Calculated properties

When ZnMg<sub>2</sub>O<sub>3</sub> (P-3m1, no. 164) (in the unit cell of Mg<sub>2</sub>CdO<sub>3</sub>) is calculated with GLLB-SC, the calculated band gap is 4.71 eV.
We ran HSEsol on Zr2S (Cmcm) and found that its calculated band gap is 0.00 eV.
We ran BEEF-vdW on Y<sub>2</sub>MgTe<sub>4</sub> (R-3m, no. 166) and found that its calculated band gap is 1.44 eV.
We ran HSE06 on PtIrMg<sub>4</sub>Si<sub>2</sub> (P-6m2, no. 187) (in the unit cell of Mg<sub>4</sub>IrPtAl<sub>2</sub>) and found that its calculated band gap is 0.00 eV.
We ran HSE06 on Hf2CS (R-3m) and found that its calculated band gap is 0.00 eV.
We ran r2SCAN on ordered Cd<sub>0.75</sub>Zn<sub>0.25</sub>S (Amm2, no. 38) and found that its calculated band gap is 1.65 eV.
When Ba2Zn4AlGaGe2 (Amm2) (on the lattice of Ba2Zn4AlGaSn2) is calculated with r2SCAN, the calculated band gap is 0.00 eV.
When AlTlNAs (R3m, no. 160) is calculated with HSE06, the calculated band gap is 0.00 eV.
When RbCs<sub>3</sub>TeHI (I4mm, no. 107) is calculated with DD-PBE0, the calculated band gap is 3.82 eV.
When Al<sub>5</sub>NiLa<sub>3</sub> (P-62m, no. 189) is calculated with LDA, the calculated band gap is 0.00 eV.
We ran HSE06 on AlCuS<sub>2</sub> (P-4m2, no. 115) and found that its calculated band gap is 2.81 eV. As measured, AlCuS2 (chalcopyrite, I-42d) has a band gap of 3.5 eV (direct).
When CuPtMg<sub>4</sub> (I422, no. 97) is calculated with TM, the calculated band gap is 0.00 eV.